Simulation summary

HSE06-D3(BJ)//r2SCAN+rVV10 with a ωB97M-V cluster correction gives the etch step (*Ge)(*GeH)2GeH + CF2(g) → (*Ge)(*GeH)GeH-CF2-*GeH (CF2 inserting into the Ge-Ge chain bond) on Ge(110) surface with each topmost Ge atom bonded to one H atom (1.36 nm² cell) (remark: not checked against measurements) a pre-reaction adsorption energy (negative = favorable) of -0.14 eV and an energy change on forming the product from the separated reactants of -1.11 eV.
r2SCAN ΔSCF on r2SCAN+rVV10 geometries predicts that a Ge atom (in GeH3; bonded to 3 H, and to Al of the surface) of the adsorbed product of the step GeH4 → GeH3* + H* on uncovered (111) face of aluminum (coverage 0.91 per nm²) (remark: not checked against measurements; a 3p hole stands in for the 3d one; the product may have lower forms) has a XPS chemical shift of Ge 3d5/2 vs. Ge bonded to 4 H in GeH$_{4}$(g) (adsorbate-free surface work function added) of -3.65 eV, an initial-state Ge 3d5/2 binding energy shift (vs. Ge bound to 4 H in gaseous GeH$_{4}$, work function of the adsorbate-free surface added) of -0.62 eV and a final-state (FS) term of the Ge 3d5/2 CLS (ref. Ge bound to 4 H in GeH$_{4}$ gas, adsorbate-free surface WF added) of -3.03 eV.
ωB97X-D3(BJ) predicts that the SiCl(CH$_{3}$)$_{3}$···Al(CH$_{3}$)$_{2}$Cl product complex formed by gas-phase ligand exchange between SiCl$_{2}$(CH$_{3}$)$_{2}$ and Al(CH$_{3}$)$_{3}$ (singlet) has a distance between the Si and Cl atoms whose bond is broken in the reaction of 3.83 Å, a Si-Cl Mayer bond order (bond broken by the reaction) of 0.02, a distance between the Al and C atoms whose bond is broken in the reaction of 3.91 Å, an Al-C Mayer bond order (bond broken by the reaction) of 0.00, a r(Si–C) for the bond made in the reaction of 1.85 Å and a Si–C Mayer BO (bond made in the reaction) of 1.18.
RPBE gives Ta_3/TaC(100) (clean surface) (lowest form found, unreacted with the surface) (remark: the same calculation in r2SCAN+rVV10 missed its lab check; the intact adatom is only metastable; rests on an intact structure that is metastable against reacting with the surface) a binding energy per atom relative to isolated adatoms (positive = bound) of 1.19 eV and an adatom detachment energy (one atom, final state an isolated adatom) of 1.62 eV.